First-principles data

r²SCAN gives Ti$_{4}$CN$_{3}$ in R$\bar{3}$m, no. 166 a volume of 9.6 Å³ per atom. r²SCAN gives spinel Ga$_{2}$MgO$_{4}$ in Fd$\bar{3}$m, no. 227 a volume of 10.4 Å³ per atom. derived from HSE06, and from the study of doping limits (r2SCAN, against HSE06's band edges) predicts that Nb$_{2}$SrO$_{4}$ in Pbcm, no. 57 has a span between the two doping limits of 3.38 eV. r²SCAN gives ZnNi$_{4}$La$_{2}$Si$_{3}$ in P4mm, no. 99 a density of 6.64 g/cm³, an energy above competing phases of 37 meV/atom, a cohesive energy of 4.84 eV/atom and a states at Fermi level of 0.72 per eV per atom. r2SCAN+rVV10 gives Ga$_{2}$MgLi in F$\bar{4}$3m, no. 216 a formation energy of -0.10 eV per atom. r²SCAN gives Ba$_{6}$Ge$_{5}$N$_{2}$ in Pmmn, no. 59 a formation energy of -0.74 eV per atom. r2SCAN+rVV10 gives SnSr$_{2}$Se$_{4}$ in Ama2, no. 40 a shear modulus of 17 GPa and a Young's modulus of 43 GPa. HSE gives CaGeB$_{2}$O$_{6}$ in R$\bar{3}$, no. 148 a complexity factor of the electrons in HSE06 of 1.2, an electron mass in HSE06, in the lightest direction of 0.96 mₑ, an electron mass in HSE06, in the heaviest direction of 3.24 mₑ, a least vertical distance from the electrons' band to the next, near its edge, in HSE06 of 2.16 eV, an assured complexity factor of the electrons in HSE06 of 1.2 and an assured density-of-states mass of the electrons in HSE06 of 1.40 mₑ. r2SCAN, against HSE06's band edges predicts that an interstitial H atom (H$_\text{i}$) in Cd$_{2}$OSe in I$\bar{4}$2d, no. 122 has a formation energy of interstitial H⁺ at the valence-band top of -0.61 eV. r²SCAN gives the (001) surface plane of CoMoB in Pnma, no. 62 (no spin) a surface energy of 3.69 J/m². r²SCAN gives Nb$_{15}$RhN$_{16}$ in Fmm2, no. 42 (no spin) a volume of 10.7 Å³ per atom. HSE predicts that sarcopside-type Fe$_{3}$P$_{2}$O$_{8}$ (remark: the magnetic order is undecided) has a largest atomic moment of 3.49 μB, a magnetisation of 0.31 T and a lead of parallel spins over the best other order of -9 meV per magnetic atom. HSE gives SrGa2Te4 in Cccm a formation energy of -0.89 eV per atom. r²SCAN gives CoLaN$_{3}$ in P2$_{1}$/m, no. 11 a net magnetic moment of 0.00 μB per atom. PET-MAD gives the (100) surface plane of ZrSc$_{3}$O in Cm, no. 8 an adsorption energy of whole NH3 by a learned potential, which relaxed the structures of -0.76 eV. r²SCAN predicts that Ir$_{2}$Ba$_{3}$O$_{9}$ in R$\bar{3}$c, no. 167 has an energy to give off O2 of 2.14 eV per molecule and a mass that the first step gives off as O2 of 1.2 %. r²SCAN predicts that a neutral Cu vacancy in Cu2CdGeTeS3 in Cm (Cu-rich) has a formation energy of 0.36 eV. r2SCAN+U predicts that CoCu$_{2}$HoBa$_{2}$O$_{7}$ in Pmmm, no. 47 has a shear modulus of 63 GPa and a Young's modulus of 161 GPa. r²SCAN gives the (010) surface plane of Nb$_{13}$Ta$_{3}$ in Amm2, no. 38 a surface energy of 2.29 J/m². r²SCAN gives Al$_{10}$Fe$_{2}$U in Cmcm, no. 63 a formation energy of -0.25 eV per atom. GGA-PBEsol predicts that Zn$_{3}$Ag$_{2}$Ca in P6/mmm, no. 191 has a volume of 18.0 Å³ per atom. r2SCAN+rVV10 gives AlMg$_{2}$AgTe$_{4}$ in I$\bar{4}$2m, no. 121 a volume of 31.8 Å³ per atom. r2SCAN+U predicts that a neutral O-site vacancy (VO) in Ni$_{7}$GdO$_{12}$ in Im$\bar{3}$, no. 204 (O-rich) has a formation energy of 1.54 eV. r²SCAN predicts that a neutral Pd-site vacancy (VPd) in Heusler AlZrPd$_{2}$ has a change of the net moment by a vacancy of 0.00 μB. an optimally tuned hybrid with spin-orbit coupling gives AlCu$_{2}$BS$_{4}$ in I$\bar{4}$, no. 82 a calculated band gap of 3.22 eV. r²SCAN predicts that a dilute Pd solute in Co7Ni in Fm-3m has a heat of solution of Pd of 0.29 eV, a heat of solution of Pd at saturation of 0.32 eV and a change of volume by one atom of Pd of 5.2 Å³. r²SCAN gives SrLiN in Pnma, no. 62 a shear modulus of 27 GPa and a Young's modulus of 71 GPa. r²SCAN gives V2Sb in Pmmn a net magnetic moment of 0.00 μB per atom. r²SCAN gives HfCs$_{2}$F$_{6}$ in P$\bar{3}$m1, no. 164 a net magnetic moment of 0.00 μB per atom. r²SCAN gives Co$_{13}$Mn$_{4}$Pr$_{2}$ in R3m, no. 160 a formation energy of 0.00 eV per atom. r²SCAN gives HoCr4Al8 in I4/mmm (remark: 4f moments left out) a largest atomic moment of 2.87 μB, a magnetisation of 0.00 T, a size of the spin polarisation at Fermi level of 0.00 % and a lead of parallel spins over the best other order of -406 meV per magnetic atom. r²SCAN predicts that Fe$_{3}$Mn$_{13}$ in P4/mmm, no. 123 has a volume of 13.2 Å³ per atom.